## rutile tin dioxide (P42/mnm, no. 136), interstitial Fe atom
r2SCAN results
iron Bader net charge at a total defect charge of +4: 1.75 e
iron Bader net charge at a total defect charge of +3: 1.79 e
iron Bader net charge at a total defect charge of +2: 1.36 e

## B-tantalum pentoxide (C2/c, no. 15), interstitial Fe atom
r2SCAN results
iron Bader net charge at a total defect charge of +5: 1.97 e
iron Bader net charge at a total defect charge of +3: 1.85 e
iron Bader net charge at a total defect charge of +2: 1.49 e
iron Bader net charge at a total defect charge of +1: 1.23 e
iron Bader net charge at a total defect charge of 0: 1.06 e

## monoclinic ZrO2 (P21/c), Fe on Zr's site
r2SCAN results
iron Bader net charge at a total defect charge of +2: 1.99 e
iron Bader net charge at a total defect charge of +1: 1.97 e
iron Bader net charge at a total defect charge of 0: 1.92 e
iron Bader net charge at a total defect charge of -1: 1.87 e
iron Bader net charge at a total defect charge of -2: 1.49 e

## monoclinic B4C (boron carbide) (Cm, no. 8), interstitial Fe atom
r2SCAN results
remark: this charge state isn't settled
iron Bader net charge at a total defect charge of +2: 0.89 e

## cubic strontium titanate (Pm-3m, no. 221), Fe incorporated on the Ti sublattice
r2SCAN results
iron Bader net charge at a total defect charge of +1: 1.98 e
iron Bader net charge at a total defect charge of -1: 1.87 e
iron Bader net charge at a total defect charge of -2: 1.63 e

## β-silicon carbide, Fe incorporated on the C sublattice
r2SCAN results
iron Bader net charge at a total defect charge of +3: 0.03 e
iron Bader net charge at a total defect charge of +2: -0.55 e
iron Bader net charge at a total defect charge of +1: -0.81 e
iron Bader net charge at a total defect charge of 0: -1.15 e

## cubic boron arsenide (F-43m, no. 216), Fe incorporated on the B sublattice
r2SCAN results
iron Bader net charge at a total defect charge of +1: 0.31 e
iron Bader net charge at a total defect charge of 0: 0.32 e
iron Bader net charge at a total defect charge of -1: 0.29 e